- CaZrPt2 [P4/mmm]: DFT (PBEsol) lowest optical phonon at the zone centre (negative if imaginary) 72.86 cm⁻¹, resistivity from phonons at 300 K (in the basal plane) 16.70 μΩ cm, resistivity from phonons at 300 K (along c) 25.02 μΩ cm, electron-phonon coupling constant λ 0.407, electrons' mean free path at 300 K 7.004 nm
- MnBeZn2O4 [I-42m], on the lattice of MgBeZn2O4: PBE0 magnetic moment 0.62 μB/atom